the reaction Ti(N(CH3)2)4(g) + 3/2 [AlI3]2(g) + 5/2 H2(g) → Al3Ti(s) + 4 CH3NCH2(g) + 9 HI(g) by RPBE//rev-vdW-DF2 (remark: this method missed its lab check, putting depositions too far uphill) -> ΔE$_{el}$ for the reaction 12.97 eV, ΔG$_{rxn}$ (200 °C, each gas at 1 bar) 6.50 eV, ΔG$_{rxn}$ (300 °C, each gas at 1 bar) 5.35 eV, ΔG$_{rxn}$ (400 °C, each gas at 1 bar) 4.21 eV
gaseous SeEtCl⁻, doublet, anion of: chloro(ethyl)selenium by ωB97X-D3(BJ) -> selenium–carbon distance (centre to ligand) 1.945 Å, d(Se–Cl) 2.839 Å, θ_C-Se-Cl 84 °
dimolybdenum nitride (Mo$_{2}$N) (space group I4$_{1}$/amd), Ni in an interstitial position (Ni$_{\mathrm{i}}$) by DFT-r2SCAN -> q$_{Bader}$(Ni) -0.70 e, local magnetic moment on Ni 0.0 μB, Ω$_{rel}$ 12.8 Å^3, minimum Ni-Mo distance 2.24 Å, minimum Ni-N distance 2.85 Å
Rh growth on Rh(211) by thermal ALD, half-cycle A: Rh(CH$_{2}$CHCH$_{2}$)$_{3}$, half-cycle B: N$_{2}$H$_{4}$, doses: 10 Pa for 2 s then 100 Pa for 10 s, with 5 s purges by a mean-field microkinetic model on r2SCAN+rVV10//rev-vdW-DF2 (worse than guessing on published processes) (remark: this model missed its lab check; every site acts as a step edge in the model; the precursor already loosens a ligand as it lands; the model has no sink for the precursor's carbon, so any that stays limits growth; the slab's lower magnetic state isn't used; self-limited growth, with solid C favoured) -> net areal density of Rh atoms added per cycle at 200 °C 0.54 atoms/nm²
amorphous gallium-zinc oxide (5:1 Ga:Zn), O atom (bonded to 3 Ga and 1 Zn; 2.59 Å from the defect) at an O vacancy holding one H (charge -1; as H on metal; the missing O was bonded to 3 Ga; nearest metals Ga at 1.5 Å, Ga at 1.7 Å, Ga at 2.1 Å, Ga at 3.2 Å and Ga at 3.4 Å) by LAK on r2SCAN geometries (remark: such values missed their lab check; a learned potential made the glass; metals trap two of the electrons, and in HSE06 such forms are almost never as stable as charge +1) -> C_Q (e²qQ/h) of ¹⁷O 1.31 MHz
monoclinic HfO2 (space group P21/c), Ti on Hf's site next to a vacancy of O, charge 0, spin 1, on the O site with 3 Hf at a mean 2.08 Å, about C1 symmetry, nucleus: O with 4 Hf at 2.12 to 2.32 Å, 4.33 Å from the atom with the most spin by r2SCAN on HSE06 geometries -> nuclear quadrupole coupling constant of ¹⁷O -1.04 MHz, Voronoi spin population of the atom 0.057 electrons
gallium arsenide (GaAs), Ga-on-As antisite (Ga$_{\mathrm{As}}$), charge -1, spin 1/2, about C3v symmetry, nucleus: As with 4 Ga at 2.45 Å, 7.96 Å from the atom with the most spin, mean of 3 alike by r2SCAN on HSE06 geometries (remark: rough, as it's sensitive to the k-mesh) -> eQV_zz/h at the ⁷⁵As nucleus -6.23 MHz
amorphous In-Ga-Zn oxide (In:Ga:Zn = 4:2:3), O atom (bonded to 2 In and 1 Zn at 1.89 to 2.09 Å), defect-free, quenched sample 2 by HSE06 on r2SCAN geometries (remark: such values missed their lab check; a learned potential made the glass) -> C_Q (e²qQ/h) of ¹⁷O 4.34 MHz
diamond cubic Si (space group Fd-3m), interstitial Au by DD-RSH-CAM (remark: a lower state may be missing; this method missed its lab check) -> most positive thermodynamically stable charge state 1 e, lowest value of q among the stable charge states 0.00 e
fluorosilicate glass (SiOF) with 7% F (modelled as Si36F8O68), one Ne atom by r2SCAN on r2SCAN+rVV10 geometries (remark: not checked against measurements; the glass is a bond-switching model) -> E$_{sol}$ (most stable site, vs. free gas, < 0 if bound, median of 5 cells) -0.06 eV
amorphous indium-zinc oxide (2:1 In:Zn), O atom (neighbours Zn at 1.97 Å (which has 4 O), Zn at 2.03 Å (5 O), In at 2.16 Å (6 O), In at 2.17 Å (6 O); 2.36 Å from the defect) at interstitial H (charge 0; as H on metal; nearest metals Zn at 1.8 Å, Zn at 1.9 Å, Zn at 2.4 Å, In at 2.6 Å and In at 2.9 Å) by HSE06 on r2SCAN geometries (remark: a learned potential made the glass; the structure isn't a minimum in HSE06; this form is never the stable one in HSE06) -> A$_{iso}$(¹⁷O) -21.7 MHz, principal ¹⁷O HFCC (smallest in magnitude) -8.0 MHz, intermediate-magnitude principal value of the ¹⁷O hyperfine tensor -8.2 MHz, oxygen-17 principal hyperfine parameter A of largest magnitude -48.9 MHz
[CoF$_{5}$(H$_{2}$O)]²⁻(aq), octahedral structure, 2S + 1 = 1 by B3LYP-D4/C-PCM with no outer waters (remark: a species may have a lower form) -> length of the O–H bond to the most positive H atom 0.974 Å, zero-point vibrational energy 92.7 kJ/mol, coordination number of cobalt 6
appearance of Cl⁺ from gaseous SnCl$_{2}$(OH$_{2}$) under electron impact (co-products: SnCl(OH$_{2}$) + 2 e⁻) by r2SCAN-D4//ωB97X-D3(BJ) (remark: not checked against measurements) -> thermochemical threshold at 0 K 17.23 eV
bare Mo(110), reaction SiCl4 → SiCl3* + Cl* (dissociative adsorption), 1.12 nm² cell by transition-state theory on r2SCAN+rVV10 (remark: this method missed its lab check on barriers) -> log10 of the rate coefficient in s⁻¹ for crossing the barrier out of the adsorbed state at 100 °C 11.6, log10 of the rate coefficient in s⁻¹ for crossing the barrier out of the adsorbed state at 200 °C 11.8, log10 of the rate coefficient in s⁻¹ for crossing the barrier out of the adsorbed state at 300 °C 11.9, log10 of the rate coefficient in s⁻¹ for crossing the barrier out of the adsorbed state at 400 °C 12.0
4-atom tungsten nucleus on the clean AlN(10$\bar{1}$0) surface, most stable configuration found, no reaction with the surface by HSE06+D3(BJ)//r2SCAN+rVV10 (remark: the same calculation in r2SCAN+rVV10 missed its lab check) -> cluster binding energy per atom vs. separated adatoms on the surface (positive = bound) 1.91 eV, mean adsorption energy per atom relative to free atoms (positive = exothermic) 5.29 eV, fragmentation energy, N → 2 + 2 atoms, both fragments adsorbed 2.07 eV
single PtSe$_{2}$ sheet placed on a single polar sheet of CuInP$_{2}$Se$_{6}$, polar layer strained into a √3×√3 on 1×1 coincidence cell at 30° rotation, its side without copper facing PtSe$_{2}$ and its dipole pointing the opposite way by rev-vdW-DF2 with spin-orbit coupling (remark: not checked against measurements) -> valence band maximum relative to the vacuum above (at 0.60 of the way from Γ to M in the supercell's folded zone) -5.649 eV, VBM weight on layer 1 from the bottom 17 %, VBM weight on layer 2 from the bottom 83 %, conduction band minimum at the supercell Γ point relative to the vacuum level above -5.056 eV, layer-resolved CBM weight (layer 1, numbered bottom to top) 93 %, layer-resolved CBM weight (layer 2, numbered bottom to top) 7 %
silyl-transfer reaction SiHCl$_{3}$ + Si$_{2}$H$_{6}$ → SiH$_{3}$SiHCl$_{2}$ + SiH$_{3}$Cl in the gas phase by PBE0-D3(BJ)//ωB97X-D3(BJ) (remark: not checked against measurements) -> ΔH of reaction at 298 K 8.0 kJ/mol
clean Ta(110) single-crystal surface, ordered monolayer of the phosphonic acid C10H6F17O3P (R-PO(OH)2 → RPO3H* + ½ H2, R = 1H,1H,2H,2H-perfluorodecyl), 3.26 × 10¹⁴ molecules/cm², 1 per cell by r2SCAN+rVV10 on rev-vdW-DF2 geometries (remark: this kind of calculation missed its lab check; such changes were mostly too negative) -> ΔWF upon coating -2.02 eV
clean (0001) facet of Ru, (benzene)(1,3-cyclohexadiene)ruthenium adsorbed on a full inhibitor layer of acetylacetone (enol) (bound by Hacac → C5H7O2* + ½ H2; 2.5 per nm²), 1.57 nm² supercell by transition-state theory on rev-vdW-DF2//r2SCAN+rVV10 (remark: not checked against measurements; with estimated vibrations) -> E$_{a}$(molecular desorption, 250 °C) in the Arrhenius rate law 0.65 eV, log10(k$_{des}$/s⁻¹) for molecular desorption at 150 °C 10.2, log10(k$_{des}$/s⁻¹) for molecular desorption at 250 °C 11.7, log10(k$_{des}$/s⁻¹) for molecular desorption at 350 °C 12.7
cyclo[CCHCHCHCH] adsorbed on Si-terminated C54-TiSi2(111) precovered with 2.2 Ti(Cp) per nm², 1.82 nm² cell by optB88-vdW//rev-vdW-DF2 (remark: the same calculation in rev-vdW-DF2 missed its lab check on clean surfaces) -> formation energy (reference species: CH$_{4}$(g), H$_{2}$(g)) 6.22 eV
amorphous In-Ga-Zn oxide (In:Ga:Zn = 1:2:1), O atom (bonded to 1 Ga and 2 Zn; 3.15 Å from the defect) at interstitial H (charge -1; as a hydroxyl; nearest metals Ga at 2.4 Å, Zn at 2.5 Å, Zn at 2.5 Å, In at 2.6 Å and Ga at 2.8 Å) by DFT-r2SCAN (remark: such values missed their lab check; a learned potential made the glass; metals trap two of the electrons, and in HSE06 such forms are almost never as stable as charge +1) -> C_Q (e²qQ/h) of ¹⁷O 5.12 MHz, asymmetry parameter of the nuclear quadrupole interaction 0.14
amorphous In-Ga-Zn oxide (In:Ga:Zn = 5:1:3), O atom (bonded to 2 In and 1 Ga; 3.46 Å from the defect) at an O vacancy holding one H (charge +1; as H on metal; the missing O was bonded to 2 In, 1 Ga and 1 Zn; nearest metals In at 2.0 Å, In at 2.2 Å, Zn at 2.5 Å, Ga at 2.8 Å and Zn at 3.6 Å) by DFT-r2SCAN (remark: such values missed their lab check; a learned potential made the glass; the structure isn't a minimum in HSE06) -> C_Q (e²qQ/h) of ¹⁷O 5.22 MHz, asymmetry parameter of the nuclear quadrupole interaction 0.54
hydroxyl-terminated α-Al$_{2}$O$_{3}$(0001) at a bridging OH coverage of 15.3 nm⁻², O atom (in C2H6AlO3; bonded to C and O; accepting an H bond from O) of the adsorbed product of the step O-AlMe2* + O3 → O-AlMe(CH2-OOOH)* (earlier: AlMe3 monomer binds at O-H and loses Me as CH4), adsorbate coverage of 0.73 per nm² by r2SCAN ΔSCF on r2SCAN+rVV10 geometries (remark: its lab check passed, but had no case like this; the product may have lower forms; less sure, as electrons probably drifted into a level that the hole pulls down) -> oxygen 1s ionisation energy referred to the adsorbate-free surface's vacuum level after calibration against a single measured line 537.48 eV, O 1s binding energy shift relative to the substrate peak 3.24 eV, final-state contribution to the O 1s core-level shift relative to the substrate peak 0.04 eV
Pt(111) without adsorbates, one impact of a neutral 6.8 eV Xe atom, incident at 30° from the normal, on a line that passes 0.61 Å from Pt at the top and 0.42 Å from Pt 2.3 Å below the top, slab at 0 K, depths below the host's highest atom, negative above it by r2SCAN molecular dynamics (remark: one trajectory, not a mean) -> depth of the incident particle at 118.7 fs -1.60 Å, depth of the incident particle at 160.2 fs -1.98 Å, depth of the incident particle at 196.2 fs -2.53 Å, depth of the incident particle at 232.2 fs -3.11 Å, depth of the incident particle at 268.2 fs -3.69 Å, depth of the incident particle at 304.2 fs -4.25 Å
copper (Cu) (space group Fm$\bar{3}$m), free-standing (110) nanofilm (thickness 0.76 nm), 6 atomic layers thick, [1$\bar{1}$0] transport direction, T = 300 K by DFT-r2SCAN (remark: not checked against measurements) -> ballistic-limit G/W 13.0 G₀/nm, ballistic conductance normalised to cross-sectional area 1.33 ×10¹⁵ S/m², ballistic conductance per area normalized to the bulk value 1.13, fraction of bulk conductivity at the same constant scattering time 1.05
the gas-phase reaction Al(N(CH3)2)2I → Al(N(CH3)2)2 + I by a collision-limit estimate on ωB97M-V//PBE0-D3(BJ) with Lindemann falloff (remark: not checked against measurements) -> log10 of the upper-bound rate coefficient in s⁻¹ (300 °C, 100 Pa N$_{2}$ buffer gas) -16.1
hydrogenated amorphous silicon carbonitride (SiCN:H) with 39% H (modelled as Si36N22C28H54), reaction Si-N + HBr → Si-Br + H-N of one molecule with one Si-N bond, at one 1.76 Å bond picked as typical, with the attacked Si bonded to 1 H, 1 N and 2 C, and the leaving N to 3 Si at angles of 106° and 117° to the bond by rev-vdW-DF2 on r2SCAN+rVV10 geometries (remark: the same calculation in r2SCAN+rVV10 missed its lab check on reaction energies; the glass is a bond-switching model) -> reaction energy relative to the gas-phase molecule and the pristine glass (negative = exothermic) -0.87 eV
Ru-substituting Si at the [001] symmetric tilt Σ5 (210) grain boundary in CsCl-type RuAl, one solute per 1.19 nm² of boundary area by DFT-PBEsol (remark: not checked against measurements) -> solute binding energy at the most stable site relative to a substitutional site in bulk RuAl, negative if bound -2.34 eV
one absorbed water molecule (undissociated or split into a hydroxyl pair) in an amorphous oxide with cation ratio In:Ga:Zn = 1:3:6, at a site beside a void where it rests at charge 0 as two hydroxyls, with O bonded to Zn at 1.95 Å, Zn at 1.99 Å, Ga at 2.29 Å, and O bonded to Zn at 1.95 Å, Zn at 2.02 Å by HSE06 (relaxed in HSE06) (remark: a learned potential made the glass; not checked against measurements, and a related check on crystals missed; one site in one model) -> energy of the hydroxyl pair with respect to the undissociated molecule -0.02 eV
Si-terminated TiSi(210) (lattice constants b < c < a) with adsorbed TiBr$_{3}$ by detailed balance with unit sticking on RPBE//rev-vdW-DF2 (remark: the same calculation in rev-vdW-DF2 missed its lab check on binding energies) -> log10 k$_{des}$(200 °C) in s⁻¹ -1.0, log10 k$_{des}$(300 °C) in s⁻¹ 2.2, log10 k$_{des}$(400 °C) in s⁻¹ 4.5
CO2 adsorbed on α-cristobalite SiO2(101) with 4.9 single silanols per nm², coverage 0.61 per nm², intact by rev-vdW-DF2//r2SCAN+rVV10 (remark: the same calculation in r2SCAN+rVV10 missed its lab check) -> adsorption energy (negative if bound) -0.24 eV
the reaction C2H5* → CH3* + CH2* on Al/Ni-terminated NiAl(110) by RPBE//rev-vdW-DF2 (remark: not checked against measurements) -> reaction energy at infinite separation of the adsorbed species 1.13 eV